Simulation summary

At the r2SCAN on HSE06 geometries level, B on N's site in h-BN (P63/mmc) (at the measured lattice, charge +1, spin 1/2, about C1 symmetry, nucleus: B with 3 N at 1.44 to 1.47 Å, 4.14 Å from the atom with the most spin) (remark: the state is in doubt; in a test radical the isotropic part was over 25% off the all-electron value) shows an a_iso(¹¹B) of 8.52 MHz and a dipolar hyperfine coupling T of ¹¹B (A∥ = a_iso + 2T) of 1.60 MHz.